DFT results

ωB97X-D3(BJ) predicts that the reactant complex of the gas-phase oxidative addition Ir(hfac)(CO) + CH3CH2I → Ir(C2H5)(hfac)I(CO) (singlet; hfac: hexafluoroacetylacetonate) has a C–I distance (bond broken in the reaction) of 2.13 angstrom, a MBO of the C–I bond that breaks in the reaction of 0.99, an Ir-C internuclear distance for the bond formed in going from reactants to products of 3.61 angstrom, a Mayer bond order for the iridium–carbon bond established in the course of the reaction of 0.00, an Ir-I internuclear distance for the bond formed in going from reactants to products of 2.55 angstrom and a Mayer bond order for the iridium–iodine bond established in the course of the reaction of 0.70. ωB97X-D3(BJ) gives the IrCl(CO)2···CH3CH2I precursor complex on the gas-phase oxidative-addition pathway to Ir(C2H5)ClI(CO)2 (S = 0) a C–I distance (bond broken in the reaction) of 2.13 angstrom, a MBO of the C–I bond that breaks in the reaction of 0.99, an Ir-C internuclear distance for the bond formed in going from reactants to products of 3.80 angstrom, a Mayer bond order for the iridium–carbon bond established in the course of the reaction of 0.00, an Ir-I internuclear distance for the bond formed in going from reactants to products of 2.66 angstrom and a Mayer bond order for the iridium–iodine bond established in the course of the reaction of 0.49. ωB97X-D3(BJ) predicts that the reactant complex of the gas-phase oxidative addition Rh(hfac)(CO) + CH3CH2I → Rh(C2H5)(hfac)I(CO) (singlet; hfac: hexafluoroacetylacetonate) has a C–I distance (bond broken in the reaction) of 2.13 angstrom, a MBO of the C–I bond that breaks in the reaction of 1.00, a Rh-C internuclear distance for the bond formed in going from reactants to products of 3.61 angstrom, a Mayer bond order for the rhodium–carbon bond established in the course of the reaction of 0.00, a Rh-I internuclear distance for the bond formed in going from reactants to products of 2.57 angstrom and a Mayer bond order for the rhodium–iodine bond established in the course of the reaction of 0.68.